DFT results

LAK on r²SCAN geometries predicts that a Zn atom (neighbours O at 1.85, 1.89 and 1.96 Å; nearest metal Zn at 2.98 Å; 2.19 Å from the defect) at an O vacancy (charge +2; the missing O was bonded to 1 In and 2 Zn; nearest metals Zn at 2.2 Å, In at 2.6 Å, Zn at 2.9 Å, Zn at 3.2 Å and In at 3.2 Å) in non-crystalline In–Ga–Zn oxide with [In]:[Ga]:[Zn] = 3:1:2 (remark: such values missed their lab check; a learned potential made the glass) has a quadrupole coupling C_Q of ⁶⁷Zn of 55.3 MHz and a field-gradient asymmetry η of 0.30.
DFT-r2SCAN gives an O atom (bonded to 2 In and 1 Zn; 3.11 Å from the defect) at interstitial H (charge +1; as a hydroxyl; nearest metals Zn at 2.4 Å, Zn at 2.5 Å, Zn at 2.5 Å, In at 2.7 Å and Ga at 2.9 Å) in amorphous InGaZnO4 (a-InGaZnO4) (remark: such values missed their lab check; a learned potential made the glass) a quadrupole coupling C_Q of ¹⁷O of 5.03 MHz and a field-gradient asymmetry η of 0.29.
r²SCAN + a Boltzmann size-effect model predicts that hexagonal Al3Ir (No. 194) (J ⟂ [1-100] within the (11-20) surface plane, single crystal, Fuchs-Sondheimer-type diffuse surfaces with p = 0) (remark: not checked against measurements; its bulk resistivity comes from a calculation that missed its lab check; the lattice has imaginary phonons at 295 K in one or more functionals) has a square-wire resistivity at 295 K (5 nm wide) of 95.6 μΩ cm, a square-wire resistivity at 295 K (10 nm wide) of 69.9 μΩ cm and a square-wire resistivity at 295 K (20 nm wide) of 53.0 μΩ cm.
HSE06 on r²SCAN geometries gives a Zn atom (bonded to 4 O at 1.91 to 2.14 Å) in non-crystalline In–Ga–Zn oxide with [In]:[Ga]:[Zn] = 1:3:2 (non-defective cell, melt-quench realization 5) (remark: such values missed their lab check; a learned potential made the glass) a quadrupole coupling C_Q of ⁶⁷Zn of 30.6 MHz.
RPBE+D4 gives interstitial C at the coincidence interface of Pnma NiSi(010) with two sheets of graphene (1 solute per 1.13 nm², 4:21 surface-cell coincidence, twist 12.6°, graphene strain 2.4% and 1%) (remark: the same calculation in r2SCAN missed its lab check; an idealized interface, with no sites tried inside the graphene) a Rice-Wang change in the work of separation per solute atom (negative if embrittling) (solute on the graphene fracture surface) of 5.79 eV.
PBE0-D3(BJ)/SMD//B3LYP-D4 predicts that the aqueous cleavage of the Si-N bond of Si(OH)2F-NHSiH3 (a cluster model of silicon nitride) by OH⁻ (3 further explicit waters, etchant at 1 mol/L, associative path) (remark: this method missed its lab check; ωB97M-V's Si-N barriers are far below those from measured etch rates) has a Gibbs energy barrier at 25 °C (largest rise from the reactants or any minimum reached first) of 54.8 kJ/mol and a log10 of the Eyring rate per bond in s⁻¹ (25 °C, 1 mol/L of etchant) of 3.2.
r²SCAN+rVV10 gives initially bare Al(111), after adsorbing 1.2 S per nm² (0.83 nm² cell) a mean Bader charge (added S bonded to 3 Al, in an fcc hollow) of -1.65 e and a mean S-Al bond length (added S bonded to 3 Al, in an fcc hollow) of 2.336 Å.
r²SCAN+rVV10 predicts that one Co atom on substrate-free monolayer 1H-WSe2 with an isolated O_Se point defect in the top Se sublayer (at the saddle point for penetration through the sheet) has a deformation energy of the sheet of 3.01 eV.
r²SCAN+rVV10 gives the reaction MoO2Cl2 → MoO2Cl* + Cl* at a full inhibitor layer of chlorotrimethylsilane (bound by SiMe3Cl → SiC3H9* + Cl*; 2.0 per nm²), less one molecule per cell, on bare Mo(110) (1.54 nm² cell) (remark: not checked against measurements) a reaction energy (from the separated reactants to the adsorbed products) of -5.72 eV.
HSE06 on r²SCAN geometries predicts that a Zn atom (bonded to 4 O; 3.69 Å from the defect) at interstitial H (charge +1; as a hydroxyl; nearest metals Zn at 2.3 Å, Zn at 2.4 Å, Zn at 2.4 Å, Zn at 2.6 Å and Zn at 2.7 Å) in non-crystalline In–Ga–Zn oxide with [In]:[Ga]:[Zn] = 1:1:4 (remark: such values missed their lab check; a learned potential made the glass; includes a lasting rearrangement of the glass) has a quadrupole coupling C_Q of ⁶⁷Zn of -33.6 MHz.
DFT-PBEsol gives wurtzite Al0.75Sc0.25N alloyed with Y at 16.7% of the cation sites (-1% biaxially strained (0001) film, disorder represented by a single Al28Sc12Y8N48 SQS, concerted polarization flip through the flat-layered hexagonal structure) a spontaneous polarization (half the charge switched along c) of 104.7 μC/cm².
RPBE + transition-state theory with r²SCAN vibrations gives orthorhombic calcium monosilicide (No. 63) (at stoichiometry) (remark: the same calculation in r2SCAN missed its lab check on diffusion in compounds; a lower path may exist) a Arrhenius activation energy at 300 °C of the net-transport (not tracer) diffusivity of whole formula units (along a) of 2.82 eV, a log10 of the net-transport (not tracer) diffusivity of whole formula units in cm²/s at 100 °C (along a) of -38.1, a log10 of the net-transport (not tracer) diffusivity of whole formula units in cm²/s at 300 °C (along a) of -24.8 and a log10 of the net-transport (not tracer) diffusivity of whole formula units in cm²/s at 400 °C (along a) of -21.1.